Simulation summary

amorphous In-Ga oxide (In:Ga = 2:1), Ga atom (bonded to 4 O; to 5 O without the defect; 2.29 Å from the defect) at an O vacancy holding one H (charge +1; as H on metal; the missing O was bonded to 3 In and 1 Ga; nearest metals In at 2.2 Å, In at 2.2 Å, In at 2.2 Å, Ga at 2.3 Å and Ga at 4.0 Å) by LAK on r2SCAN geometries (remark: such values missed their lab check; a learned potential made the glass) => ⁷¹Ga NMR quadrupolar coupling parameter C_Q 20.8 MHz
pristine Rh(111), surface Rh atom (bonded to 9 Rh, and to C of the adsorbate; 0.1 Å above the adsorbate-free surface's top heavy atom; one of 2 alike) beside intact adsorbed HfCp(NMe2)3, coverage 1.01 per nm² by r2SCAN+rVV10 (remark: partly dissociated, with a bond stretched by over 18%) => shortest Rh–Rh bond length 2.66 Å, longest Rh–Rh bond length 2.76 Å, rhodium–carbon bond distance to the adsorbate 2.19 Å
cubic Y2O3 (Ia-3), silicon substitutional on yttrium, on the Y site with 6 O neighbours at a mean 2.28 Å, net spin 1 μB at charge 0 and 0 μB at charge -1, in a metastable form at charge 0 by r2SCAN meta-GGA (remark: it has rearranged away from the named sites; one charge is never the lowest (negative U); the host also self-traps holes; such values missed their lab check) => full width at half maximum of the emission band at 0 K for hole capture at charge -1 0.59 eV
pristine W(110), surface W atom (bonded to H and 10 W; level with the adsorbate-free surface's top heavy atom; one of 2 alike) beside the adsorbed product of the step N2H4 → NHNH2* + H* (N2H4 dissociates at a bond to H), coverage 0.88 per nm² by r2SCAN+rVV10 (remark: the product may have lower forms) => d(W–H) 2.04 Å, shortest W–W bond length 2.68 Å, longest W–W bond length 3.15 Å
In atom occupying an Hf site in amorphous Hf41Si11N48, mean over sites by r2SCAN meta-GGA (remark: not checked against measurements; a learned potential made the glass) => E_sub with μ_In and μ_Hf set to the bulk elements 3.65 eV
Ti-O bond breaking by H2O in the water-solvated Ti(OH)2F-OTi(OH)3 cluster model of TiO2, 3 further explicit waters, in pure water, hydrolysis by B3LYP-D4/C-PCM (remark: this method missed its lab check; the metal has fewer neighbors than in many solids, so may react far more easily than its film; the metal may hold too few waters; ωB97M-V's barriers on metals are below measured ones; forms with a further bridge, which can be much lower, were left out) => free energy rise between the two structures that determine the ωB97M-V barrier (25 °C) 31.1 kJ mol⁻¹
tetragonal (P42/nmc) Hf0.75Zr0.25O2 with La on 12.5% of the cation sites and compensating vacancies on 3.12% of the O sites, stress-free, one quasi-random Hf21Zr7La4O62 cell by HSE06 on r2SCAN+rVV10 geometries (remark: not checked against measurements; the tetragonal cell is distorted, and is tetragonal only on average; nearer to cubic than to tetragonal) => calculated bandgap (counting any defect levels) 5.64 eV
bare (1-102)-oriented α-Al2O3 substrate, ordered monolayer of the sulfonic acid C4H10O3S (R-SO3H → RSO3* + H*, R = butyl, H* on a surface anion), 2.74 molecules per nm², 2 per cell by rev-vdW-DF2 (remark: this kind of calculation missed its lab check; such changes were mostly too negative) => work function change upon coating (vacuum level shift, no band bending) -0.35 eV
a Si dangling bond (backed by two Si and one O) near the interface of Al2O3 on Si(001), 0.6 Å into the Si from interface 2, the lower (001) face of Si against Al2O3, total charge 0, reaction: Si• + HCl → Si-Cl + H by r2SCAN meta-GGA (remark: one path at one site in one model; the released atom ends up bonded, not free; an end point may not be fully relaxed; the path dips below its start; not checked against measurements) => energy of the reaction-path starting point relative to the neutral dangling bond and HCl at infinite separation 0.65 eV
hafnon (HfSiO4), vacant silicon site neighboring a phosphorus substitutional on silicon, charge 0, spin 1/2, about C1 symmetry, nucleus: O with 1 O at 1.31 Å, part of the defect and with the most spin by HSE06 hybrid DFT => net p-electron spin within the atom's projector augmented-wave sphere 0.570 electrons
unmodified NiAl (110) surface, ordered monolayer of the amine C8H19N (R-NH2 → RNH2*, R = octyl), 3.46 molecules per nm², 2 per cell by rev-vdW-DF2 (remark: this kind of calculation missed its lab check; such tilts were far too large) => mean tilt angle θ of the tails relative to the surface normal 55 °
reaction Ti(CH3CH(CH3)O)2* → TiO(CH3CH(CH3)O)* + CH3CHCH3* on N/Ti-terminated TiN(100) by optB88-vdW//rev-vdW-DF2 (remark: the same calculation in rev-vdW-DF2 missed its lab check; the barrier may be too low, as DFT didn't follow the whole path) => forward barrier Ea,fwd, referenced to the adsorbed reactant 1.24 eV